Task: estimate the PBEsol ΔSCF on HSE06 geometries result for an O atom (bonded to 1 Si at 1.63 Å, 1 Zr at 2.15 Å and 1 Hf at 2.24 Å; 2.8 Å from the defect's centre; at the interface) at an O vacancy (charge -2; 0.4 Å into the orthorhombic Hf0.5Zr0.5O2 from the interface) in a stack of Hf<sub>0.5</sub>Zr<sub>0.5</sub>O<sub>2</sub> (orthorhombic, (100) orientation) on SiO<sub>2</sub> (amorphous) (remark: atoms' shifts narrowly missed their lab check; one small model of the interface; the alloy is an ordered stand-in).
Answer: oxygen 1s binding-energy shift relative to the mean line inside defect-free orthorhombic Hf<sub>0.5</sub>Zr<sub>0.5</sub>O<sub>2</sub> -0.06 eV, initial-state component of the O 1s BE shift with respect to the mean line in undefected orthorhombic Hf<sub>0.5</sub>Zr<sub>0.5</sub>O<sub>2</sub> -0.57 eV and final-state term of ΔE<sub>B</sub>(O 1s) relative to the mean E<sub>B</sub> inside defect-free orthorhombic Hf<sub>0.5</sub>Zr<sub>0.5</sub>O<sub>2</sub> 0.51 eV

Q: What does ωB97M-V//r2SCAN+rVV10 give for the reaction Ni* + 2 Cl* + NMe3(g) → NiCl2(NMe3)(g) at the added Ni atom (originally bonded to 4 Cl) on NiCl<sub>2</sub>(10-14) carrying one additional NiCl<sub>2</sub> formula unit (cell area 1.44 nm²) (remark: not checked against measurements)?
A: The overall energy of reaction per atom etched is 0.03 eV.

Q: What does RPBE//r2SCAN+rVV10 give for the etch reaction GaF3(s) + 3 HBr(g) → GaBr3(g) + 3 HF(g) of bulk GaF3 in R-3c (remark: only r2SCAN+rVV10 has a lab check's verdict)?
A: The overall energy of reaction per atom etched is -0.37 eV.

Task: estimate the harmonic transition-state theory on RPBE//rev-vdW-DF2 result for the dissociation of adsorbed N<sub>2</sub>O into adsorbed N<sub>2</sub> and O on CH<sub>2</sub>CHCHCH<sub>2</sub>-precovered Ru(0001) (2.0 CH<sub>2</sub>CHCHCH<sub>2</sub> per nm²) (A = 1.02 nm²).
Answer: log10 of the rate constant of the forward reaction in s⁻¹ at 200 °C 11.6, log10 of the rate constant of the forward reaction in s⁻¹ at 300 °C 11.9, log10 of the rate constant of the forward reaction in s⁻¹ at 400 °C 12.2, log10 of the backward rate constant in site⁻¹ s⁻¹ at 300 °C and unit coverages -13.7 and log10 of the reactive sticking coefficient at 300 °C, neglecting site blocking by the layer -1.7

Task: estimate the RPBE//r2SCAN+rVV10 result for I adsorbed on clean InP(110), coverage 8.2 nm⁻² (cell area 1.47 nm²) (remark: a rebuilt layer, which a real surface needn't reach; r2SCAN+rVV10 missed its lab check on level shifts).
Answer: shift of the vacuum level from the unmodified surface, relative to the potential deep in the slab 1.50 eV

Q: What does HSE06 give for the (Al<sub>Hf</sub>–W<sub>Hf</sub>) defect complex in hafnium zirconate in Pc, no. 7 (chemically ordered alloy, most stable configuration at every charge state) (remark: it may have changed its form; not checked against measurements)?
A: The E<sub>form</sub>(ε<sub>biax</sub> = +2%) − E<sub>form</sub>(ε<sub>biax</sub> = 0), (001) plane, q = +1, E<sub>F</sub> = E<sub>V</sub> is -126 meV.

Task: estimate the DD-PBE0 on HSE06 geometries result for the (C<sub>O</sub>–Mg<sub>Hf</sub>) defect complex in polar orthorhombic hafnium dioxide in Pca2<sub>1</sub>, no. 29 (charge +1, spin 1/2, on the O site with 3 Hf at a mean 2.10 Å, about C1 symmetry, nucleus: Hf with 7 O at 2.10 to 2.29 Å, 2.99 Å from the atom with the most spin) (remark: the electron may be partly the host's own; the isotropic part lacks core polarization).
Answer: A<sub>iso</sub>(¹⁷⁷Hf) 37.5 MHz and ¹⁷⁷Hf anisotropic hyperfine parameter b (A∥ = a + 2b) 1.98 MHz

Q: What does HSE06 on r2SCAN+rVV10 geometries give for P42/nmc-phase ZrO<sub>2</sub> whose cation sites are 12.5% Ga and whose O sites are 3.12% vacant, the vacancies compensating the dopant (epitaxially strained to the (111) plane of the polar phase at -2% biaxial strain, in its own lowest-energy orientation, single Zr<sub>28</sub>Ga<sub>4</sub>O<sub>62</sub> SQS) (remark: the same calculation in r2SCAN+rVV10 missed its lab check; the monoclinic phase is strongly distorted; the tetragonal cell is distorted, and is tetragonal only on average)?
A: The energy difference ΔE w.r.t. the monoclinic (m) film is -29.5 meV per formula unit.

Task: estimate the HSE06 on r2SCAN geometries result for an H atom (neighbours Zn at 1.68 Å (which has 3 O), In at 1.86 Å (6 O), Zn at 2.24 Å (4 O); nearest O at 2.40 and 2.41 Å) at interstitial H (charge -1; as H on metal; nearest metals Zn at 1.7 Å, In at 1.9 Å, Zn at 2.2 Å, In at 2.5 Å and Zn at 2.9 Å) in amorphous indium zinc oxide with an atomic In:Zn ratio of 1:3 (remark: such values missed their lab check, which had only other elements; a learned potential made the glass; usually not the lowest form at this charge).
Answer: ²H quadrupolar coupling constant (C_Q) 0.051 MHz and asymmetry parameter η of the electric field gradient tensor 0.62

Task: estimate the r²SCAN result for the antipolar Pbca polymorph of HfO<sub>2</sub> co-substituted with gadolinium (12.5% of metal sites) and silicon (6.25% of metal sites) and compensated by oxygen vacancies (3.12% of oxygen sites) (relaxed lattice parameters and positions (zero stress), one Hf<sub>26</sub>Gd<sub>4</sub>Si<sub>2</sub>O<sub>62</sub> SQS, no configurational averaging) (remark: not checked against measurements).
Answer: shortest axis of the pseudocubic unit cell 5.050 Å, second-longest pseudocubic lattice parameter 5.081 Å and longest pseudocubic axis 5.285 Å

Task: estimate the ωB97X-D3(BJ) result for TS(ZrF<sub>4</sub> + SiH<sub>2</sub>Cl<sub>2</sub> → Zr(SiHCl<sub>2</sub>)F<sub>3</sub> + HF, gas-phase silylation) (on the S = 0 spin surface).
Answer: Zr···F separation in the bond undergoing cleavage 2.27 Å, Zr–F Mayer BO (bond being broken) 0.33, H···Si separation in the bond undergoing cleavage 1.99 Å, H–Si Mayer BO (bond being broken) 0.29, bond-forming Zr···Si distance 2.88 Å and Mayer bond order of the forming Zr-Si bond 0.42

Task: estimate the r²SCAN result for V impurity in ruthenium monoaluminide in Pm-3m, no. 221 (rich limits from the elemental reference phases or the onset of spontaneous vacancy formation, neglecting secondary compound phases) (remark: this method missed its lab check; this route is in doubt).
Answer: Ru-rich equilibrium activation enthalpy of diffusion via V_Ru, with its most stable site as the zero of energy 5.44 eV, activation energy for Al-vacancy-mediated diffusion at equilibrium under Ru-rich conditions, referenced to the most stable site 6.07 eV, activation energy for Ru-vacancy-mediated diffusion at equilibrium under Al-rich conditions, referenced to the most stable site 1.83 eV and Al-rich equilibrium activation enthalpy of diffusion via V_Al, with its most stable site as the zero of energy 8.15 eV

Task: estimate the optB88-vdW on rev-vdW-DF2 geometries result for an ordered monolayer of the phosphonic acid C12H27O3P (R-PO(OH)2 → RPO3H* + ½ H2, R = dodecyl) on Pt(111) (clean surface) (molecules packed at 5 per nm², 1 to a cell) (remark: this kind of calculation missed its lab check; such changes were mostly too negative; noisy by about 0.05 eV; includes a rearrangement of the surface).
Answer: work-function modification Δϕ due to the coating -2.30 eV

Task: estimate the RPBE on r2SCAN+rVV10 geometries result for a zero-bias junction of FE Hf<sub>0.5</sub>Zr<sub>0.5</sub>O<sub>2</sub>(001) (Pca2_1) with N-terminated ZrN(111) on both sides (8 cation layers, ordered alloy, rock-salt ZrN strained to match the film, abrupt interfaces, single domain, polarization referenced to cubic fluorite) (remark: the same calculation in r2SCAN+rVV10 missed its lab check; the electrode is strained by up to 6.7%; an electrode reconstructed; includes any change in the interface's bonding).
Answer: ΔΦ<sub>B</sub> for electrons (P away from electrode − P toward electrode) -0.50 eV

Task: estimate the LAK on r2SCAN geometries result for a Zn atom (bonded to 4 O; 3.81 Å from the defect) at an O vacancy holding one H (charge +1; as H on metal; the missing O was bonded to 3 Zn; nearest metals Zn at 1.7 Å, Zn at 1.8 Å, Zn at 2.7 Å, Zn at 2.9 Å and Zn at 3.2 Å) in amorphous indium zinc oxide with an atomic In:Zn ratio of 1:2 (remark: such values missed their lab check; a learned potential made the glass; the sign means little, as η is near 1).
Answer: ⁶⁷Zn quadrupolar coupling constant C_Q 15.2 MHz

Q: What does ωB97M-V//r2SCAN+rVV10 give for the reaction NH3(g) + CH3* → NH2* + CH4(g) (exchange with a surface group; the molecule's H atom bonds to the surface group's C atom, and the rest of the molecule stays on the surface) at a surface Ga atom on otherwise clean GaN(10-10) under +1.5% in-plane strain (adjacent N-H group, surface supercell of 1.35 nm²) (remark: not checked against measurements; includes a rearrangement after desorption)?
A: The desorption energy E<sub>des</sub> (gaseous product) is -0.08 eV.